Simulation summary

Within N12-SX, rhombohedral Pb₃Mg₂S₄Se (R3m) is found to have a calculated energy band gap of 1.85 eV.
orthorhombic Ge₃O₄ (Pbam) was studied in hybrid DFT (HSE06), where its calculated energy band gap equals 2.34 eV.
monoclinic HfCaNa₂Te₄ (P2/m) (at p = 8 GPa) was studied in hybrid DFT (HSE06), where its calculated energy band gap equals 0.45 eV.
Within DFT (LDA), trigonal LuY₂LaO₆ (P3m1) ((0001)-plane biaxial strain: -1.5%) is found to have a calculated energy band gap of 3.81 eV.